DFT results

crystal & symmetry & method & ε$_1$ at 633 nm & absorptive part ε$_2$ of the complex permittivity for 633 nm light \\
\hline
tetragonal Hf$_2$ZrCu & P4/mmm, tetragonal & r²SCAN & -4.2 & 23 \\
orthorhombic NdSb$_2$ (neodymium diantimonide) & Cmce, orthorhombic & r2SCAN+rVV10 & 2.9 & 11 \\
monoclinic Cu$_2$Au$_8$Al & C2/m, monoclinic & r²SCAN & -12 & 6.7 \\
tetragonal FeNi$_6$As & P4/mmm, tetragonal & r²SCAN & -13 & 30 \\